Computed values

| Crystal | Space group | System | Method | Remark | Result |
|---|---|---|---|---|---|
| A15 triniobium aluminide | - | Ge_{Al} defect, 1 in 8 | r²SCAN | - | density of states N(E) averaged over approximately E_F ± 0.4 eV 1.176 states/eV per atom |
| SnInPBr | R3m | neutral Sn_{P} defect, 28-atom cell | GGA-PBEsol | - | density of states N(E) averaged over approximately E_F ± 0.4 eV 0.372 states/eV per atom |
| Ti3Hf2CN4 | R-3m | Zr_{Hf} defect, 25% Zr | GGA-PBEsol | - | density of states N(E) averaged over approximately E_F ± 0.4 eV 0.362 states/eV per atom |
| TiSeS | P-3m1 | Cl_{S} defect, 1 in 8 | LDA | doubtful | density of states N(E) averaged over approximately E_F ± 0.4 eV 0.363 states/eV per atom |
| Al2CuIr | Pmmm | under -3% of biaxial strain in the (100) plane | GGA-PBEsol | - | density of states N(E) averaged over approximately E_F ± 0.4 eV 0.331 states/eV per atom |
| Al3CuNi | P3m1 | Cd_{Al} defect (next to 6 Al, 2 Cu and 3 Ni), 1 in 18 | revPBE | doubtful | density of states N(E) averaged over approximately E_F ± 0.4 eV 0.206 states/eV per atom |
| FeCrB4 | P-6m2 | - | r²SCAN | - | density of states N(E) averaged over approximately E_F ± 0.4 eV 0.432 states/eV per atom |
| Ni7PdGe4Si4 | Pm | neutral Pd_{Ge} defect (next to 6 Ni and 2 Si), 32-atom cell | vdW-DF2 | - | density of states N(E) averaged over approximately E_F ± 0.4 eV 0.333 states/eV per atom |
| filled skutterudite Fe4LaP12 | - | Se_{P} defect, 1 in 24 | r²SCAN | doubtful | density of states N(E) averaged over approximately E_F ± 0.4 eV 0.170 states/eV per atom |
| hexagonal hafnium diboride | - | - | GGA-PBEsol | - | density of states N(E) averaged over approximately E_F ± 0.4 eV 0.088 states/eV per atom; direction-averaged ω_p 4.744 eV; Drude plasma frequency for light polarized in the basal plane 4.820 eV; c-axis Drude plasma frequency 4.588 eV; orientation-averaged ρλ product 21.57 10⁻¹⁶ Ω m²; in-plane ρλ product 20.92 10⁻¹⁶ Ω m² |
| Fe3CoB2 | Fmm2 | neutral Fe-on-Co antisite, under +1.6% of biaxial strain in the (010) plane ({110} on the underlying tetragonal axes), 24-atom cell | LDA | - | density of states N(E) averaged over approximately E_F ± 0.4 eV 0.934 states/eV per atom; electron spin polarization in an energy window around E_F -7.33 %; total spin moment per cell 21.38 Bohr magnetons; maximum site-projected spin moment 1.595 Bohr magnetons |
| rutile-type ruthenium(IV) oxide | - | - | PW91 | - | density of states N(E) averaged over approximately E_F ± 0.4 eV 0.643 states/eV per atom |
| Co2MnWP2 | Pmn21 | - | r²SCAN | - | density of states N(E) averaged over approximately E_F ± 0.4 eV 0.462 states/eV per atom; electron spin polarization in an energy window around E_F -3.74 %; maximum site-projected spin moment 3.335 Bohr magnetons |
| W3Ti2CN4 | P3m1 | neutral v_{Ti} defect (site 1 of 2), 40-atom cell | revPBE | - | density of states N(E) averaged over approximately E_F ± 0.4 eV 0.299 states/eV per atom |
| Ga6N2As3Sb | Cm | - | GGA-PBE | - | density of states N(E) averaged over approximately E_F ± 0.4 eV 0.127 states/eV per atom |
| nickel arsenide | Cm | Zn_{As} defect (site 2 of 2), 1 in 18 | GGA-PBEsol | - | density of states N(E) averaged over approximately E_F ± 0.4 eV 0.513 states/eV per atom |